Simulation summary

Formula & Symmetry & Method & Remark & Largest site-resolved magnetic moment [Bohr magnetons] & Saturation magnetisation μ_0M_s [T] & Fermi-level spin polarization magnitude [%] & Energetic preference for ferromagnetism over the lowest-lying alternative ordering [meV per magnetic atom] \\
\hline
Ti6BePb2 & P-62m & r2SCAN & the magnetic order is undecided & 0.42 & 0.01 & 5 & -3.6 \\